DFT results

1. HCOOH* + O* → HCOO* + OH* on Ru(0001) (11.8 O/nm² precoverage), 1.02 nm² cell: RPBE//rev-vdW-DF2 activation energy E<sub>a</sub> (reference: reactants adsorbed separately) 0.83 eV, reverse reaction barrier with respect to separately adsorbed products 0.75 eV, ΔE<sub>a</sub>,app (covered − clean), with gas-phase reference states 1.87 eV
2. reaction Mo((CH3)3CN)2(N(CH3)2)2* + O* → Mo(CH3C(CH2)(CH3)N)((CH3)3CN)(N(CH3)2)2* + OH* on Mo(110) precovered with 9.1 O per nm², 1.75 nm² cell: optB88-vdW//rev-vdW-DF2 (remark: the same calculation in rev-vdW-DF2 missed its lab check on clean surfaces' barriers; the layer rearranges into a higher form than its reference, and a lower one may exist) activation energy E<sub>a</sub> (reference: reactants adsorbed separately) 1.77 eV